First-principles data

## cubic quadruple perovskite PrMn7O12
r2SCAN+U results
remark: 4f levels left out
calculated electronic band gap: 0.00 eV

## Cs1 Lu1 Mn1 Te3 [Cmcm]
r²SCAN results
volume: 36.5 Å³ per atom

## Co1 P1 S1 [Pca21]
r²SCAN results
clamped-ion permittivity ε∞ computed with the r2SCAN functional: 16.63

## Al3 Si2 Y2 [C2/m]
GGA-PBE results
E_form: -0.56 eV/atom